According to LDA, K3TaO8 in I-42m has a V/N of 13.7 Å^3/atom.

According to LDA, NbPBr in P-6m2 (remark: without LO-TO splitting) has an ω_max(Γ) of 306 cm^-1.

At the PBE+U level, HgMnSbO4 in P4322 shows a net spin moment of 0.67 μB/atom.

According to PET-OMAD-S+D3(BJ) (machine-learned potential), AlBNAs in P-6m2 (remark: without LO-TO splitting) has an ω_max(Γ) of 950 cm^-1.

At the LDA level, ZrTiSi4 in F222 (+1.6% biaxial strain in the (001) plane) shows a V/N of 15.2 Å^3/atom.

At the PBE+D3(BJ) level, zinc-blende GaP in F-43m shows a bulk modulus of 83 GPa. Experiment gives GaP (F-43m) a bulk modulus of 89 GPa (cubic).

At the LDA level, Ge2SbGaTe5 in P3m1 (-1.5% biaxial strain in the (0001) plane, other dimensions held) shows a calculated electronic band gap of 0.00 eV.

According to PBEsol, SnO2 in P6_222 (remark: doubtful: it includes the strain energy of another functional's geometry) has a ΔE relative to R32 of 22.87 meV atom⁻¹.

At the PBEsol level, Sb2GeO5 in Cmc2_1 shows an E_f of -1.45 eV atom⁻¹.

At the SCAN level, rock-salt TlCl in Fm-3m shows a calculated electronic band gap of 2.62 eV. Experimentally, TlCl (Pm-3m) has a band gap of 3.22 eV (indirect).

At the PBEsol level, Pd shows an average DOS within approximately ±0.2 eV of the Fermi level of 2.137 states/eV per atom, an avg. Fermi velocity v_F of 2.966 10⁵ m/s, a G_VRH of 51.68 GPa, a VRH Young's modulus of 143.1 GPa, an elastic stiffness c11 of 245.7 GPa and an elastic stiffness c12 of 186.5 GPa. Measurements on it find a shear modulus of 44.1 GPa (polycrystal, 293 K), a Young's modulus of 123 GPa (polycrystal, conventional grain size), a C11 of 226.1 GPa (single crystal, 300 K) and a C12 of 176.1 GPa (fcc).

At the r2SCAN level, HfZrO4 in Pmmn (-0.75% biaxial strain in the (001) plane) shows a V/N of 11.0 Å^3/atom.

At the HSE06@PBE level, orthorhombic-I HfO2 (biaxially strained by +1.6% in the (100) plane, cell otherwise fixed) shows a calculated electronic band gap of 5.83 eV. Experimentally, HfO2 (phase not stated) has a band gap of 6.0 eV (gate oxide).

According to PBEsol, an isolated sheet of Sn3S4Se2 has a calculated electronic band gap of 0.95 eV.

At the r2SCAN level, TiNbAlC in P-6m2 (biaxial ε_∥ = -0.8%, (0001) plane) shows an average DOS within approximately ±0.2 eV of the Fermi level of 0.324 states/eV per atom, a strain energy per atom of 2.248 meV atom⁻¹ and an average in-plane normal stress (+ tensile, − compressive) of -3.092 GPa.

According to PBEsol, rock-salt MoN in Fm-3m (on the lattice of TiN) has a total DOS at the Fermi energy of 0.755 states/eV per atom and an avg. Fermi velocity v_F of 6.742 10⁵ m/s.

At the PBE+D3 level, trigonal Te in P3121 (at 1.5 GPa) shows a lowest optical phonon frequency at Γ (imaginary shown as negative) of 79.76 cm^-1.

According to PBE, an isolated sheet of Y2C2IBr (uniaxially strained in-plane by +1.5%, normal to a shortest lattice vector) has a strain energy per atom of 0.801 meV atom⁻¹ and a uniaxial membrane stress (negative in compression) of 0.957 N/m.

According to PET-MAD-S 1.6 (machine-learned potential), CsY2CAs in P4mm (biaxial ε_∥ = -0.5%, (001) plane) has a strain energy per atom of 0.560 meV atom⁻¹ and an average in-plane normal stress (+ tensile, − compressive) of -0.518 GPa.

At the PBEsol level, Ba2PCl in R-3m shows a calculated electronic band gap of 0.91 eV.

At the SevenNet-l3i5 (machine-learned potential) level, Zr3Ge3N8 in R3 (remark: doubtful: it relaxed to a cell whose proportions differ from the given one's by over 8%) shows a lowest optical phonon frequency at Γ (imaginary shown as negative) of 99.94 cm^-1.

According to r2SCAN, NbWAlC in P-6m2 (under an applied pressure of 8 GPa) has an average DOS within approximately ±0.2 eV of the Fermi level of 0.343 states/eV per atom.

At the WC level, In3PAs2 in P3m1 shows an E_f of -0.20 eV atom⁻¹.

At the PBEsol level, ScInAlGaN4 in Imma (-0.8% biaxial strain in the (010) plane) shows a longest center-to-vertex distance in the In coordination polyhedron of 2.291 angstrom and a perpendicular strain ε_⊥ along the (010) normal of 0.454 %.